compound; symmetry; theory; result
Cu2HgGeTe2Se2; Fmm2; r2SCAN+rVV10; orbital-resolved DOS at EF for Se 4p (eV⁻¹ per Se atom) 0.027
sodium copper oxide (Na4CuO3); Cc; r²SCAN; local magnetic moment on Cu 0.57 μ_B
cerium thorium oxide (CeThO4); P4/mmm; r²SCAN; "hole effective mass in the ab plane 1.3 m0; hole effective mass along the c axis 1.1 m0"
barium palladium scandium oxide (Ba2PdScO6); Fm-3m; r²SCAN; "Vzz(Ba) 0.00 ×10²¹ V/m²; Vzz(Pd) 0.00 ×10²¹ V/m²; Vzz(Sc) 0.00 ×10²¹ V/m²; Vzz(O) 11.3 ×10²¹ V/m²; (Vxx − Vyy)/Vzz at the O site 0.00; magnitude of the O quadrupole coupling constant 7.02 MHz"
sodium manganese oxide (Na6MnO4); P6_3mc; r2SCAN+U; mean Mn spin moment together with the spin it induces in its surroundings 5 μ_B
intermetallic Ca2Zn4GaAl3; P-4m2; r²SCAN; "real permittivity ε′ at 633 nm 1.2; imaginary part of the dielectric function at 633 nm 24"
CH3N5; P2_12_12_1; r2SCAN+rVV10; calculated min. direct gap 3.95 eV
Péligot's salt (KCrO3Cl); -; r2SCAN shifted to the HSE06 gap; "zero-frequency electronic refractive index 1.86; high-frequency dielectric constant 3.45; refractive index at a wavelength of 589 nm 1.92; birefringence Δn at long wavelengths 0.056; Δn at 589 nm 0.060; Vd 19"
intermetallic Hf2ZnGa; P4/mmm; r²SCAN; "L* 76; CIELAB a* 0.00; CIELAB yellow-blue coordinate b* 3; CIELAB chroma 3"
hafnium nickel antimonide (Hf3Ni3Sb4); I-43d; r²SCAN; energy separation between the two highest valence bands 0.00 eV
V2Au; C2/m; r²SCAN; elastic stiffness C46 -1.3 GPa
ZnV3O8; Cm; r2SCAN+U; "valence band effective density of states Nv at 300 K 4.8e+20 cm^-3; energy separation to the next valence band of the same spin 0.56 eV; magnitude of the VBM offset between spin channels 0.62 eV"